Computed values

lithium arsenide in Fm-3m, no. 225 was studied in SevenNet-0 (machine-learned potential), where its shear modulus (Hill average) equals 19.97 GPa, its Young's modulus (Hill average) equals 52.28 GPa, its elastic constant C11 equals 54.60 GPa, its elastic constant C12 equals 41.01 GPa and its elastic constant C44 equals 39.55 GPa.
Within DFT (PBEsol), cobalt monoboride in Pnma, no. 62 (uniaxial strain ∥ [100]: -2.4%) (remark: doubtful) is found to have a density of states within about 0.2 eV of the Fermi level of 0.129 states/eV per atom.
SiGe7 in Pmm2 was studied in HSEsol (remark: doubtful: the step to a band edge, which was taken from another method's bands, may not hold here), where its computed band gap equals 0.59 eV.
tantala in Pmm2, no. 25 ([001]–[100] shear strain: +0.75%) was studied in HSE06@PBE, where its computed band gap equals 3.85 eV. When unstrained Ta2O5 (phase not stated) is measured, the band gap is 3.9 eV.